Calculated properties

Ga–O scission by 2 HF(aq) in the Ga(OH)$_2$(H$_2$O)-OGa(OH)$_2$(H$_2$O) cluster representing Ga$_2$O$_3$, extra explicit H2O: 3, etchant: 1 mol/L, preassociated, pathway: metal binds incoming ligand first
functional: ωB97M-V/SMD//B3LYP-D4
remark: this method missed its lab check; includes the metal's uptake of water; the metal may hold too few waters; forms with a further bridge, which can be much lower, were left out
complexation free energy at 25 °C (reactant complex minus separated reactants): -14.0 kJ/mol
Gibbs energy of activation Δ‡G for TS1 measured from the isolated reactants (formation of the Ga-F bond, 25 °C): 4.3 kJ/mol
Gibbs free energy at 25 °C of intermediate Int1 (after the metal binds a new ligand other than water, before bond cleavage) referenced to the infinitely separated reactants: -36.8 kJ/mol
ΔG of TS2 vs. separated reactants (Ga–F formation, 25 °C): -10.8 kJ/mol
Gibbs free energy change at 25 °C from the separated reactants to the second intermediate, with the bond intact and a new non-water ligand on the metal center: -71.9 kJ/mol
Gibbs energy ΔG of the Ga–O bond-breaking transition state TS3 at 25 °C referenced to infinitely separated reactants: -23.5 kJ/mol

AlN(000$\bar{1}$) with adsorbed H, reaction Al(CH3)3(g) + H* → Al(CH3)2* + CH4(g) (exchange with a surface group; the molecule's C atom bonds to the surface group's H atom, and the rest of the molecule stays on the surface) at a surface N atom, fractional H surface coverage 0.75, slab supercell with 1.00 nm² surface area per side
functional: r2SCAN+rVV10
remark: not checked against measurements
adsorption energy of the reactant before it reacts (negative values mean binding): -2.25 eV
energy change on going from the separated reactants to the separated products: -1.67 eV
product-complex energy relative to the separated reactants (products adsorbed, not yet desorbed): -1.86 eV
desorption energy of the gaseous product: 0.19 eV

β-Si$_3$N$_4$ (space group P6$_3$/m, No. 176), Au-on-Si substitution, charge -2, spin 1/2, about C1 symmetry, nucleus: Au with 4 N at 2.04 to 2.16 Å, part of the defect and with the most spin
functional: HSE06
remark: transition-metal guests' couplings missed their lab check; the orbital term is left out, and may be large
smallest-magnitude principal value of the ¹⁹⁷Au hyperfine tensor: -7.57 MHz
intermediate-magnitude principal value of the ¹⁹⁷Au hyperfine tensor: -59.3 MHz
¹⁹⁷Au principal hyperfine coupling constant of largest magnitude: -96.8 MHz
core-polarization part of the isotropic ¹⁹⁷Au hyperfine coupling: -68.0 MHz

the aqueous cleavage of the Si-O bond of Si(OH)F2-OSiH3 (a cluster model of SiO2) by HO2⁻ (keeping its O-O bond), 3 further explicit waters, etchant at 1 mol/L, associative path
functional: PBE0-D3(BJ)/SMD//B3LYP-D4
remark: this method missed its lab check; the change with temperature is unreliable
decadic logarithm of the Eyring–Polanyi rate per bond in s⁻¹ at 80 °C with etchant at 1 mol dm⁻³: 0.2

the reaction Ti(CH3C(CH2)CH3)(N(CH3)2)2Cl* → Ti(N(CH3)2)2Cl* + CH3C(CH2)CH3* on Al-terminated Al3Ti(110)
functional: optB88-vdW//rev-vdW-DF2
remark: this method puts whole depositions too far uphill
ΔE of reaction with adsorbates at infinite separation: -0.41 eV

H loss from BHN(C(CH$_3$)(NCH$_3$))(CH$_3$)* to give BN(C(CH$_3$)(NCH$_3$))(CH$_3$)* + H* on the Ru(10$\bar{1}$5) facet
functional: harmonic transition-state theory on RPBE//rev-vdW-DF2
remark: a bond is so stretched that an adsorbate may be little more than its pieces
log10 of the rate constant of the forward reaction in s⁻¹ at 200 °C: 9.1
log10 of the rate constant of the forward reaction in s⁻¹ at 300 °C: 9.7
log10 of the rate constant of the forward reaction in s⁻¹ at 400 °C: 10.1

low-density amorphous InGaZnO$_4$ (mass density 4.75 g/cm³) containing an O_i defect, site forming a peroxide in charge state 0, one O bonded to Ga (1.91 Å) and In (2.21 Å), the other to Zn (2.06 Å) and In (2.22 Å)
functional: HSE06
remark: a learned potential made the glass; not checked against measurements, and a related check on crystals missed; the RPA puts such levels lower in energy; one site in one model
(0/2−) CTL below the CBM: 1.11 eV

the gas-phase dissociative electron attachment e⁻ + GaCl2(OH2) → GaCl2⁻ + H2O
functional: r2SCAN-D4//ωB97X-D3(BJ)
remark: not checked against measurements
thermochemical threshold E$_{th}$(0 K): -2.31 eV